{"formula": "rhombohedral KReF₆", "sg": "R3̄m", "xc": "r2SCAN meta-GGA", "net magnetic moment [μB per atom]": 0.2}
{"formula": "orthorhombic CaMn₂O₅", "sg": "Pmmn", "case": "+1% [001] uniaxial strain", "xc": "HSE06 hybrid DFT", "net magnetic moment [μB per atom]": 0.0}
{"formula": "tetragonal Pu₂Rh₂In", "sg": "P4/mbm", "case": "+1.6% [100] uniaxial strain", "xc": "DFT (PBEsol)", "net magnetic moment [μB per atom]": 2.0}
{"formula": "rhombohedral LiOsCl₆", "sg": "R3̄", "xc": "r2SCAN meta-GGA", "net magnetic moment [μB per atom]": 0.4}